{"formula": "CaSc3V2Mo2C8", "sg": "P3m1", "case": "(10-12) surface", "xc": "GGA-PBEsol", "γ_surf [J m⁻²]": 2.16}
{"formula": "Ga2Se5", "sg": "No. 87", "case": "(211) slab", "xc": "r²SCAN+rVV10", "γ_surf [J m⁻²]": 0.38}